{"compound": "initially clean amorphous HfO₂ with 10.0 O atoms per nm² replaced by S", "system": "reaction O(surface) + 1/2 S2(g) → S(surface) + 1/2 O2(g), 1.20 nm² surface cell", "method": "HSE06//r²SCAN+rVV10", "remark": "not checked against measurements; a rebuilt layer, which a real surface needn't reach; one patch of a glass that a learned potential made; the slab may be too thin", "mean reaction energy (from zero up to this coverage) [eV]": 2.14}
{"compound": "F-covered Al(100) at a coverage of 9.4 F atoms/nm², starting from the clean surface", "system": "reaction HF(g) → F(surface) + 1/2 H2(g), 1.27 nm² surface cell", "method": "rev-vdW-DF2//r²SCAN+rVV10", "remark": "r2SCAN+rVV10 missed its lab check; a rebuilt layer, which a real surface needn't reach", "mean reaction energy (from zero up to this coverage) [eV]": -1.82}
{"compound": "S-covered Cu(111) at a coverage of 1.5 S atoms/nm², starting from the clean surface", "system": "reaction 1/2 S2(g) → S(surface), 0.66 nm² surface cell", "method": "rev-vdW-DF2//r²SCAN+rVV10", "remark": "r2SCAN+rVV10 missed its lab check", "mean reaction energy (from zero up to this coverage) [eV]": -1.98}
{"compound": "Si(100)-(2×1), with one Cl on each dimer atom, after replacing 1.7 Cl per nm² by F", "system": "reaction Cl(surface) + HF(g) → F(surface) + HCl(g), 1.18 nm² cell", "method": "HSE06//r²SCAN+rVV10", "remark": "r2SCAN+rVV10 missed its lab check on metals", "mean reaction energy (from zero up to this coverage) [eV]": -0.21, "mean reaction energy (from 0.8 per nm² up to this coverage) [eV]": -0.21}
{"compound": "originally pristine β-phase Si₃N₄(101̄0) surface that has adsorbed 1.5 HF per square nanometer", "system": "reaction HF(g) → HF(surface, split or whole), 1.32 nm² surface cell", "method": "RPBE//r²SCAN+rVV10", "remark": "not checked against measurements; a rebuilt layer, which a real surface needn't reach", "mean reaction energy (from zero up to this coverage) [eV]": -4.23, "mean reaction energy (from 0.8 per nm² up to this coverage) [eV]": -4.32}